Crystal  Space group  Case  Method  Remark  Result
CsCl3  R-3m  -  DFT (PBEsol)  -  stiffness matrix element C11 10.05 GPa; stiffness matrix element C12 8.74 GPa; stiffness matrix element C13 6.64 GPa; stiffness matrix element C33 9.73 GPa; stiffness matrix element C44 -0.47 GPa
Mn(dca)2 (MnC4N6)  P42/mnm  -  PET-OMat-S+D3(BJ) (machine-learned potential)  not the ground state  stiffness matrix element C11 11.07 GPa; stiffness matrix element C12 35.71 GPa; stiffness matrix element C13 45.89 GPa; stiffness matrix element C33 174.4 GPa; stiffness matrix element C44 5.37 GPa
GeNb2O8Zr  I-42m  -  MACE-MPA-0 (machine-learned potential)  -  stiffness matrix element C11 358.4 GPa; stiffness matrix element C12 176.0 GPa; stiffness matrix element C13 120.4 GPa; stiffness matrix element C33 289.4 GPa; stiffness matrix element C44 -1.82 GPa
Ga3TiZr2  P4/mmm  -  DFT (PBEsol)  doubtful: the cell is unstable against strain in DFT  stiffness matrix element C11 78.91 GPa; stiffness matrix element C12 167.4 GPa; stiffness matrix element C13 96.25 GPa; stiffness matrix element C33 171.5 GPa; stiffness matrix element C44 26.23 GPa
Cd2InNaSe4  I-42m  on the lattice of AgCd2InSe4  PET-OMAD-S+D3(BJ) (machine-learned potential)  -  stiffness matrix element C11 59.88 GPa; stiffness matrix element C12 54.70 GPa; stiffness matrix element C13 52.11 GPa; stiffness matrix element C33 61.56 GPa; stiffness matrix element C44 -31.23 GPa
Al2Ba2O5  P4/mmm  -  rigid-ion Morse (force field)  -  stiffness matrix element C11 159.1 GPa; stiffness matrix element C12 160.9 GPa; stiffness matrix element C13 71.05 GPa; stiffness matrix element C33 202.7 GPa; stiffness matrix element C44 69.05 GPa
ZrOS  P4/nmm  on the lattice of UOS  DFT (r2SCAN)  -  stiffness matrix element C11 134.4 GPa; stiffness matrix element C12 55.71 GPa; stiffness matrix element C13 45.18 GPa; stiffness matrix element C33 -11.88 GPa; stiffness matrix element C44 21.03 GPa
Mo3W4  R-3m  -  SevenNet-0 (machine-learned potential)  -  stiffness matrix element C11 313.4 GPa; stiffness matrix element C12 313.6 GPa; stiffness matrix element C13 270.2 GPa; stiffness matrix element C33 327.1 GPa; stiffness matrix element C44 14.30 GPa
IrZr3  Pm-3n  -  DFT (r2SCAN)  doubtful: the cell is unstable against strain in DFT  stiffness matrix element C11 177.0 GPa; stiffness matrix element C12 129.9 GPa; stiffness matrix element C44 -64.30 GPa
Hg2Pb4Se5Te  P-3m1  -  PET-OMat-S (machine-learned potential)  -  stiffness matrix element C11 48.56 GPa; stiffness matrix element C12 52.24 GPa; stiffness matrix element C13 35.34 GPa; stiffness matrix element C33 64.62 GPa; stiffness matrix element C44 -12.73 GPa
AlAu2Cu5  I4/mmm  -  MACE-MPA-0 (machine-learned potential)  -  stiffness matrix element C11 212.2 GPa; stiffness matrix element C12 47.37 GPa; stiffness matrix element C13 127.7 GPa; stiffness matrix element C33 155.6 GPa; stiffness matrix element C44 76.75 GPa
HfSe8SiTiZr  I-4  -  MACE-MPA-0+D3(BJ) (machine-learned potential)  -  stiffness matrix element C11 80.17 GPa; stiffness matrix element C12 106.5 GPa; stiffness matrix element C13 50.71 GPa; stiffness matrix element C33 121.2 GPa; stiffness matrix element C44 -23.53 GPa
Ba2MnB2O6  R-3m  -  SevenNet-l3i5 (machine-learned potential)  not the ground state  stiffness matrix element C11 -44.56 GPa; stiffness matrix element C12 333.6 GPa; stiffness matrix element C13 47.92 GPa; stiffness matrix element C33 89.82 GPa; stiffness matrix element C44 -26.06 GPa
In3Y3Zn2  P-62m  -  SevenNet-l3i5 (machine-learned potential)  -  stiffness matrix element C11 78.67 GPa; stiffness matrix element C12 40.71 GPa; stiffness matrix element C13 55.96 GPa; stiffness matrix element C33 48.80 GPa; stiffness matrix element C44 26.83 GPa
As3Be4Na  P4/mmm  -  DFT (PBEsol)  doubtful: the cell is unstable against strain in DFT  stiffness matrix element C11 151.5 GPa; stiffness matrix element C12 3.60 GPa; stiffness matrix element C13 18.36 GPa; stiffness matrix element C33 77.83 GPa; stiffness matrix element C44 -4.92 GPa
MnRhAgSn  F-43m  -  MACE-MPA-0 (machine-learned potential)  -  stiffness matrix element C11 125.0 GPa; stiffness matrix element C12 129.6 GPa; stiffness matrix element C44 55.76 GPa